Calculated properties

In6PAs4Sb (Pmm2, #25) by DFT (r2SCAN) (remark: doubtful: the gap is so narrow that the bands may be crossed or inverted) => theoretical minimum vertical band gap 0.020 eV
FrPtH2 (Cmcm) by hybrid DFT (HSE06) => ΔHf -0.35 eV/atom